DFT results

Within ωB97X-D3(BJ), an intermediate of the gas-phase ligand exchange Ir(acac)(CO)2 + GeH4 → IrH(CO)2 + GeH3OC(CH3)(CHC(CH3)(O)) (singlet, whose only reacting bonds are the old Ir-O and the new Ir-H, off the path; acac: acetylacetonate) is found to have a Ge-O internuclear distance for the bond formed in going from reactants to products of 3.09 Å and a Mayer bond index of the Ge-O bond that the reaction creates of 0.00. the reaction AlH2(acac)* → AlH2* + acac* on Al-terminated NiAl(100) (acac: acetylacetonate) was studied in rev-vdW-DF2, where its Al-O bond length in the transition state (breaking bond) equals 3.47 Å, its rigid-slab imaginary frequency at the first-order saddle point, given as a positive number equals 65 cm^-1, its net atomic Bader charges summed over the adsorbate in the transition state equals -3.04 e and its ΔE_ZPE‡ for the forward reaction equals -0.04 eV. Within harmonic transition-state theory on rev-vdW-DF2, the reaction AlH3(N(CH3)3)* → AlH2(N(CH3)3)* + H* on Al/Rh-terminated RhAl(110) precovered with 15.8 Rh per nm² (1.01 nm² cell) (remark: this method missed its lab check on clean surfaces' barriers; may be too fast, as any rise to the separated fragments isn't counted) is found to have a log₁₀ of the surface reaction probability per collision from the gas phase at 300 °C of 0.0. Within PBEsol on HSE06 geometries, Ti_Mg in rock-salt magnesia (charge +1, spin 1/2, about D4h symmetry, nucleus: Ti with 6 O at 2.01 to 2.09 Å, part of the defect and with the most spin) (remark: transition-metal guests' couplings missed their lab check; the orbital term is left out, and may be large) is found to have an A_dip(⁴⁷Ti) (A∥ = A_iso + 2A_dip) of 16.2 MHz. Within HSE06 on r2SCAN geometries, a Ga atom (bonded to 4 O; 2.79 Å from the defect) at an O vacancy holding two H (charge +2; as one H on metal and a hydroxyl; the missing O was bonded to 3 In and 1 Zn; nearest metals In at 2.1 Å, In at 2.3 Å, Zn at 2.3 Å, In at 2.6 Å and Ga at 3.3 Å) in amorphous In-Ga-Zn-O (In:Ga:Zn = 4:1:1) (remark: such values missed their lab check; a learned potential made the glass) is found to have a ⁷¹Ga quadrupole coupling constant (C_Q) of -21.0 MHz. Within r2SCAN+rVV10, the reaction O-H* + AlCl3 → O-AlCl2* + HCl (first ligand exchange) on α-Al2O3(0001) hydroxylated to 5.1 terminal OH/nm² and 5.1 bridging OH/nm² (1.37 nm² supercell) is found to have an outward dipole moment change Δμ per cell after the reaction step, relative to the surface before it, excluding any gas-phase product of -0.02 e Å. Indium diffusion via vacancies in molybdenum mononitride (MoN) (#62) (on the Mo site, paired with a V_Mo, axes b < c < a) was studied in DFT-r2SCAN (remark: a structure wasn't relaxed in its final electronic state), where its net Bader charge of the In atom in the transition state equals 1.55 e, its transition-state indium magnetic moment equals 0.03 Bohr magnetons, its relaxation volume at the saddle point equals 4.4 Å^3, its d_min(In-N) at the TS equals 2.20 Å and its d_min(In-Mo) at the TS equals 2.78 Å. HCl attack on an Al(NH2)2(NH3)-NHAl(NH2)2(NH3) cluster representing AlN with Al–N bond rupture in aqueous medium (1 M pre-complexed etchant, +3 explicit H2O, direct reaction, no adduct formed) was studied in r2SCAN-D4/SMD//B3LYP-D4 (remark: this method missed its lab check; includes the metal's uptake of water; the metal may hold too few waters; forms with a further bridge, which can be much lower, were left out), where its Gibbs free energy of association of the separated reactants into the reactant complex at 25 °C equals -314.1 kJ mol⁻¹, its ΔG‡ relative to separated reactants (Al-Cl forming, Al-N breaking, 25 °C) equals -210.4 kJ mol⁻¹ and its Gibbs free energy change from the separated reactants to the product complex at 25 °C equals -271.7 kJ mol⁻¹. Within r2SCAN on HSE06 geometries, Hg_Si in beta-silicon nitride (charge +1, spin 3/2, about C1 symmetry, nucleus: Si with 4 N at 1.71 to 1.74 Å, 1.74 Å from the atom with the most spin, the lower in isotropic coupling's size of 2 such) (remark: the ground state is unsure; the isotropic part lacks core polarization) is found to have an isotropic part of the ²⁹Si hyperfine tensor of 9.69 MHz and a ²⁹Si anisotropic hyperfine parameter b (with A∥ = a + 2b) of -0.12 MHz. Within optB88-vdW//rev-vdW-DF2, HCO on the DMBD-covered Ru(10-15) surface (1.2 DMBD nm⁻²) (1.69 nm² cell, dmbd: 2,3-dimethylbutadiene) (remark: the same calculation in rev-vdW-DF2 missed its lab check on clean surfaces) is found to have an energy of formation from CH4(g), H2O(g) and H2(g) of 0.64 eV. Within rev-vdW-DF2, the band of the bend of OH bonded to Hf and two Zr (the lower in wavenumber of 2 such; one mode per cell) at the reacting site before the step O-HfCl3* + H2O → O-HfCl2(OH)* + HCl (earlier: HfCl4 binds at O-H and loses Cl as HCl) on hydroxylated monoclinic ZrO2(-111) slab carrying 4.5 bridging OH groups per square nanometer (cell area 1.3 nm²) (remark: not checked against measurements) is found to have an infrared intensity per cell for polarization perpendicular to the surface of 7.7 km/mol. Within HSE06 on r2SCAN geometries, an O atom (bonded to 4 In; 3.49 Å from the defect) at an O vacancy with one H 2.3 Å away (charge -1; as H on metal; the missing O was bonded to 1 In and 2 Zn; the metals nearest to the vacant site are Zn at 1.5 Å, Zn at 1.6 Å, In at 1.8 Å, In at 3.0 Å and In at 3.7 Å) in amorphous In-Zn-O with In:Zn = 5:1 (remark: such values missed their lab check; a learned potential made the glass; it may ionize in a larger cell; metals trap two of the electrons, and in HSE06 such forms are almost never as stable as charge +1) is found to have a ¹⁷O NMR quadrupolar coupling parameter C_Q of 3.31 MHz. Within RPBE//rev-vdW-DF2, the surface step MoCl5* + H* → MoCl4* + HCl* on the Mo/Si-terminated (110) surface of tetragonal MoSi2 (remark: this method puts whole depositions too far uphill) is found to have a reaction energy for separately adsorbed reactants and products of 0.58 eV. Within DFT-HSE06, Te_O in c-indium(III) oxide (total magnetic moment 1 μB for q = +1 and 0 μB for q = 0) (remark: one charge is never the lowest (negative U); the host also self-traps holes; such barriers missed their lab check, and real ones can be far lower) is found to have a Marcus activation energy for hole capture by the defect in charge state 0 of 0.31 eV. Within r2SCAN-D4//ωB97X-D3(BJ), the gas-phase dissociative electron attachment e⁻ + SeMe(tBu) → SeMe + tBu⁻ (remark: not checked against measurements) is found to have a thermochemical threshold at 0 K of 2.44 eV. An O atom (in C2H7NOSb; bonded to H and Sb; accepting an H bond from O) of the adsorbed product of the step O-Sb(NMe2)2* + H2O → O-Sb(NMe2)(OH)* + HNMe2 (earlier: Sb(NMe2)3 binds at O-H and loses NMe2 as HNMe2) on α-cristobalite SiO2(101) with 4.9 single silanols per nm² (coverage 0.61 per nm²) was studied in PBEsol ΔSCF on r2SCAN+rVV10 geometries (remark: not checked against measurements; the product may have lower forms; less sure, as electrons probably drifted into a level that the hole pulls down), where its O 1s binding energy shift relative to O bonded to 2 H in gas-phase H2O equals -1.69 eV. The reaction SiH2I2(g) → SiH2I* + I* (dissociative adsorption) at neighbouring atoms of two dimers in one row (bare Si and bare Si) on otherwise H-covered Si(001)-2×1 (2.36 nm² cell) was studied in r2SCAN+rVV10, where its Si-Si bond length of the newly formed bond in the product equals 2.35 Å and its product-state bond length of the newly formed I–Si bond equals 2.49 Å. WF6 on bare germanium(111), (2×2) with adatoms and rest atoms (not dissociated, surface concentration 0.60E14 cm-2) was studied in r2SCAN+rVV10, where its E_def,surf equals 0.26 eV, its adsorbate deformation energy equals 1.26 eV, its interaction term of the adsorption energy, with adsorbate and surface in their deformed geometries equals -2.16 eV and its change in nonlocal dispersion energy on adsorption equals -0.33 eV. The band of the symmetric Mo-O stretch of O bonded to In and Mo (one mode per cell) at the reacting site after the step MoO2Cl2 → MoO2Cl* + Cl* on InP(110), clean surface (cell area 1.5 nm²) was studied in rev-vdW-DF2 (remark: the product may have lower forms), where its d_avg of the bonds involved in the stretching mode equals 1.734 Å. The reaction O-H* + O-SiH2I* → (O)2SiH2* + HI (later ligand exchange; following O-H* + SiH2I2 → O-SiH2I* + HI; the grafted Si is bonded to one O of the surface) on amorphous InGaZnO4 with 6.9 OH groups per square nanometer (1.16 nm² surface cell) was studied in r2SCAN+rVV10 (remark: one patch of a glass that a learned potential made; the saddle may be that of another motion), where its ΔZPE of the activation barrier (from an intermediate) equals -0.12 eV. CH2 adsorbed on Ir(111) precovered with 2.5 Me-amd per nm² (1.61 nm² cell, Me-amd: N,N'-dimethylacetamidinate) was studied in rev-vdW-DF2 (remark: this method missed its lab check on clean surfaces; an adsorbed state may be short-lived; the clean surface's cell may differ in width), where its shift in adsorption energy vs. the clean surface (positive if weaker) equals 0.13 eV. Within PBEsol on HSE06 geometries, the Be_Al-Si_Al associate in wurtzite aluminum nitride (charge +1, spin 1/2, about Cs symmetry, nucleus: Al with 4 N at 1.89 to 1.90 Å, 2.84 Å from the atom with the most spin) is found to have an e²qQ/h of ²⁷Al of 1.44 MHz and an integrated spin magnetization in the atom's Voronoi volume of -0.002 electrons. Within DFT-PBEsol, the Ta_Mo-H_i associate in 2H-molybdenum disulphide (#194) (2H polytype, at the measured lattice, charge 0, C2v symmetry, local vibrational mode: the highest of 4) is found to have a harmonic vibrational frequency of 1548 cm^-1. Within r2SCAN ΔSCF, the V_Te-V_Te associate in sphalerite-type cadmium telluride (charge +2, atom: Cd with 3 Te at 2.74 to 2.78 Å, 3.6 Å from the defect) (remark: such values missed their lab check, which had only other elements) is found to have a ΔEB(Cd 3d) relative to the perfect crystal of 0.98 eV, an initial-state term of ΔEB(Cd 3d) (defective minus perfect crystal) of 0.91 eV and a screening contribution to the Cd 3d binding-energy shift with respect to the pristine crystal of 0.07 eV.